Compound	Symmetry	Case	Method	Remark	Result	experimental value
CuMgO2	I41/amd	-	PBEsol	-	energy of formation -1.66 eV per atom	-
In8Te3Se3S2	P3m1	under +3.6% shear between [11-20] and [0001]	PBE+D3(BJ)	-	mean distance to the nearest neighbour 2.700 Å; shortest distance from Se to its first shell of neighbours 2.675 Å; longest distance from Se to its first shell of neighbours 2.680 Å	-
B1 LiCl	-	uniaxial strain ∥ [001]: -0.8%	PBEsol	-	static permittivity 11.2	unstrained LiCl (Fm-3m): static permittivity = 11.05 (298 K, at 2 MHz)
WMoSe4	-	sheet, +2% biaxial strain in its plane	Stillinger-Weber (force field)	without LO-TO splitting	top optical phonon 392 cm⁻¹	-
ordered Na0.5Li0.5S	P63/mmc	-	PBEsol	-	calculated band gap 0.87 eV	-
LiSbTe2	Fd-3m	-	PET-OMat-S (machine-learned potential)	-	bulk modulus 33 GPa	-
In2ScYN4	Pmmm	-	PBE	-	energy of formation -0.93 eV per atom	-
SnIn5	C2/m	-	LAK	-	density of states within about 0.2 eV of the Fermi level 0.441 states/eV per atom	-
Sn3Si3N8	P-6	-	PBEsol	without LO-TO splitting	top optical phonon 948 cm⁻¹	-
PbHgMo4	C2/m	pressurized to 12 GPa	vdW-DF-C09	-	volume 16.4 Å³ per atom	-
Sn2Pd2TiZr	P-4m2	pressurized to 6 GPa	PBE	-	lowest optical phonon at the zone centre (negative if imaginary) 98.99 cm⁻¹	-
Sc2InGaO6	Cm	-1.5% uniaxial strain along [010]	PBE	-	mean electron mass 0.46 electron masses	-
barium monoferrite (BaFe2S4)	I4/m	+2.4% biaxial strain in the (001) plane, other dimensions held	r2SCAN	doubtful	mean electron mass 2.85 electron masses	-
SrCaMg4Sb4	P2/m	-	PBEsol	-	hole mass (harmonic mean over directions) 0.208 m_e; shear modulus (Hill average) 27.23 GPa; Young's modulus (Hill average) 67.06 GPa; Poisson's ratio (Hill average) 0.231; longitudinal speed of sound in a polycrystal 4.348 km/s	-
3R-WS2	-	uniaxial [11-20] strain of +1.6%, laterally clamped	PBE+D3(BJ)	-	energy relative to the unstrained cell 3.249 meV/atom; uniaxial stress, positive in tension 3.828 GPa	-
B2 CdCa	Pm-3m	-	LDA	-	energy of formation -0.39 eV per atom	-
Bi2RuFeO6	R3	-4.5% biaxial strain in the (0001) plane, other dimensions held	SevenNet-l3i5 (machine-learned potential)	-	energy relative to the unstrained cell 62.70 meV/atom; mean in-plane stress, positive in tension -22.71 GPa	-
Cr2Cs6O5	Cm	uniaxial strain ∥ [100]: +1%	PBE	-	longest distance from Cr to its first shell of neighbours 1.855 Å; mean transverse strain -0.229 %	-
O3-VNaS2	-	-	PBE	-	density of states within about 0.2 eV of the Fermi level 1.068 states/eV per atom; mean Fermi velocity 0.756 10⁵ m/s; spin polarisation near the Fermi level 100 %; largest spin moment on one atom 1.803 μB; energy relative to the R3m structure -15.48 meV/atom	-
MoHfN2	P-6m2	-	PBEsol	-	lattice constant a 3.610 Å; lattice constant c 4.384 Å; density 10.15 g/cm³; mean distance to the nearest neighbour 2.084 Å	-
ordered Sn0.2Si0.8	Cm	(010)-plane biaxial strain: +1%, cell clamped out of plane	HSE06@PBE	-	calculated smallest direct gap 1.044 eV	-
CoAuAl3	P3m1	-	LDA	-	density of states within about 0.2 eV of the Fermi level 0.228 states/eV per atom	-
Ga4PAs2Sb	Pm	-	PBE	doubtful	shear modulus (Hill average) 37.44 GPa; Young's modulus (Hill average) 92.57 GPa; Poisson's ratio (Hill average) 0.236; Vickers hardness (empirical estimate) 5.654 GPa; longitudinal speed of sound in a polycrystal 4.692 km/s; transverse speed of sound in a polycrystal 2.758 km/s	-
TaNbN2	Cm	-	WC	-	calculated smallest direct gap 0.703 eV	-
ZrTi4N5	I4/m	-	PBEsol	-	energy of formation -1.92 eV per atom	-
CuCrS2	R3m	+1% biaxial strain in the (0001) plane	PET-OMat-S (machine-learned potential)	-	lowest optical phonon at the zone centre (negative if imaginary) 78.83 cm⁻¹	-
Al3AsSb2	P3m1	biaxially strained by +3% in the (11-20) plane	PET-MAD-S 1.6+D3(BJ) (machine-learned potential)	without LO-TO splitting	top optical phonon 340 cm⁻¹	-
Co7Fe	P4/mmm	uniaxial strain ∥ [100]: -1.5%	LDA	-	net moment 1.62 μB per atom	-
ZrCrN2	P4/mmm	-	r2SCAN	-	net moment 0.77 μB per atom	-
ordered Sn0.125Ge0.25Si0.625	P3m1	biaxially strained by +0.8% in the (0001) plane	r2SCAN	-	calculated band gap 0.00 eV	-
YAgO2	P63/mmc	+1.2% biaxial strain in the (0001) plane	PBE	-	energy relative to the unstrained cell 2.425 meV/atom; mean in-plane stress, positive in tension 2.083 GPa	-
V2Cr2Cu2O11	C2/m	-	PBE+U	-	largest spin moment on one atom 2.010 μB	-